a-Si₃N₄ with 4.3 NH₂/nm² and 4.3 NH/nm², bis(cyclopentadienyl)dihydridomolybdenum adsorbed on a full inhibitor layer of acetylacetone (enol) (bound by Hacac + NH2* → C5H7O2* + NH3; 3.4 per nm²), less one molecule per cell,, 1.16 nm² cell / rev-vdW-DF2//r2SCAN+rVV10 (remark: not checked against measurements; one patch of a glass that a learned potential made; the slab has a lower form) / E_ads of the molecule (negative = bound) -0.67 eV
rutile TiO2 (P42/mnm), Cu on Ti's site, charge 0, spin 3/2, about C1 symmetry, nucleus: Ti with 6 O at 1.88 to 2.10 Å, 3.49 Å from the atom with the most spin / HSE06 (remark: not checked against measurements; a lower, rearranged state exists) / nuclear quadrupole coupling constant CQ of ⁴⁷Ti -17.6 MHz / asymmetry of the EFG tensor 0.19
amorphous mixed oxide of indium, gallium and zinc in the atomic proportions 5:1:3, O atom (bonded to 1 Ga and 2 Zn; 2.45 Å from the defect) at interstitial H (charge +1; as a hydroxyl; nearest metals Zn at 2.6 Å, In at 2.8 Å, Zn at 2.8 Å, In at 2.9 Å and Ga at 3.0 Å) / r2SCAN (remark: not checked against measurements; a learned potential made the glass; includes a lasting rearrangement of the glass; without the cell's charged background, about 0.2 eV higher per unit of positive charge; with the core hole its sign may differ) / O 1s binding energy shift in the initial-state approximation, relative to the O mean in the pristine film 0.00 eV / initial-state ΔBE(O 1s) vs. the same atom without the defect 0.14 eV
•C≡Si3 defect near the interface of SiO₂ on polar-face 4H-SiC in model 3, 0.9 Å into the 4H-SiC from interface 2, the C face, (000-1), of 4H-SiC against SiO2 / r2SCAN (remark: one site in one model; shallow levels aren't counted) / q(EF = E_VBM), 4H-SiC 0.00 e / thermodynamically stable charge state with the Fermi level at the 4H-SiC CBM -1 e
gas-phase negative-ion formation process MgF + e⁻ → F⁻ + Mg / B2GP-PLYP-D3(BJ)//ωB97X-D3(BJ) (remark: not checked against measurements) / thermochemical threshold at 0 K 1.14 eV
NH₂NH on NH-precovered Mo(110) (12.5 NH/nm²), 1.12 nm² cell / rev-vdW-DF2 (remark: this method missed its lab check on clean surfaces) / energy of formation from NH₃(g) and H₂(g) 1.03 eV / ΔΔE_ads vs. clean surface (positive = weaker binding) 1.41 eV
wurtzite AlN (P63mc), O on N's site next to O on N's site, charge 0, atom: Al with 1 O at 1.80 Å, 2 N at 1.89 to 1.90 Å and 1 Al at 2.56 Å, 1.8 Å from the defect / HSE06 ΔSCF on r2SCAN geometries (remark: such values missed their lab check, which had only other elements) / EB(Al 2p) − EB(Al 2p, perfect crystal) -0.33 eV
amorphous mixed oxide of indium, gallium and zinc in the atomic proportions 3:1:2, O atom (neighbours Zn at 1.97 Å (which has 4 O), Zn at 1.99 Å (5 O), Zn at 2.00 Å (4 O), Ga at 2.04 Å (5 O)), defect-free, quenched sample 2, 1 eV broadening, energy scale calibrated to ZnO's measured peak / r2SCAN with a full core hole (remark: not checked against measurements; a learned potential made the glass) / O K-edge XAS peak cross-section (1st of 3 peaks) 1.05 Mb / cross section at the 2nd of 3 maxima in the O K-edge NEXAFS 0.97 Mb / peak absorption cross section σ_peak at the oxygen K edge (3rd peak out of 3) 0.41 Mb